NbZr2W3N6 (space group P3m1) | DFT-PBE | formation energy per atom: -0.62 eV/atom
orthorhombic CaCu3Zn2 (space group Cmmm), biaxial ε∥ = -3%, (010) plane | DFT-PBE | maximum first-shell bond length around copper: 2.629 Å